Computed values

r²SCAN on an unrelaxed geometry taken from a crystal gives gaseous W4Cl16S4 (from the crystal with space group P21/c, 2 formula units per primitive cell) an energy of the S = 1 state relative to the S = 0 state of 218 kJ/mol, an energy of the S = 2 state relative to the S = 0 state of 434 kJ/mol, an energy of the S = 4 state relative to the S = 0 state of 867 kJ/mol and an energy of the S = 6 state relative to the S = 0 state of 1421 kJ/mol.
r²SCAN on an unrelaxed geometry taken from a crystal predicts that gaseous Ti(C10H18P3)2 (C10H18P3 has SMILES CC(C)(C)c1p[p-]c(C(C)(C)C)p1) (from the crystal with space group C2221, 2 formula units per primitive cell, an ordered model of a disordered crystal) has an energy of the S = 1 state relative to the S = 0 state of 21 kJ/mol.